Calculated properties

| Compound | Space group | System | Method | Remark | Result | measured |
|---|---|---|---|---|---|---|
| Ta2Rh3Au | Pm | - | DFT (r2SCAN) | - | atomic volume 15.6 Å^3/atom | - |
| Mg2SO | Cmmm | [010]–[100] shear strain: +5.4% | r2SCAN+D3(BJ)-ATM | - | theoretical energy band gap 2.84 eV | - |
| W2IrNi | Pmm2 | - | optB88-vdW | - | theoretical energy band gap 0.00 eV | - |
| Al2SiSe | I-42d | - | DFT (PBEsol) | doubtful | static relative permittivity 13.4 | - |
| AgNiZn2 | P4/mmm | constrained to the RhNiZn2 lattice | SOGGA | - | total magnetic moment per atom 0.00 μ_B/atom | - |
| ZrRuPdSi2 | I-4m2 | - | hybrid DFT (HSE06) | - | formation energy from the elements -0.92 eV/atom | - |
| 10H-ZnS | - | - | DFT (PBEsol) | - | lowest ω_opt(Γ) (< 0 if imaginary) 27.28 cm⁻¹; average electronic part of the relative permittivity 6.083; directionally averaged long-wavelength refractive index 2.466; refractive index difference ne − no 0.004 | ZnS (phase not stated): refractive index = 2.4 (at 532 nm); ZnS (sphalerite, F-43m): electronic permittivity = 5.2; ZnS (wurtzite, P63mc): size of the birefringence = 0.004 (single crystal, at 1400 nm) |
| Ti2NbAl3 | P-6m2 | - | DFT (PBEsol) | - | lowest ω_opt(Γ) (< 0 if imaginary) 89.70 cm⁻¹; phonon-induced electrical resistivity parallel to the basal plane at room temperature 43.69 μΩ cm; 300 K lattice-scattering resistivity along c 192.4 μΩ cm; EPC constant λ 0.983; electron mean free path at room temperature 1.906 nm | - |